Compound	Symmetry	Case	Functional	Mean nearest-neighbor separation [Å]	out-of-plane distance between the outermost atoms [Å]	avg. interlayer spacing [Å]
In2PbF4	#139	atomically thin sheet, 4 ML	r²SCAN+rVV10	2.459	29.60	7.923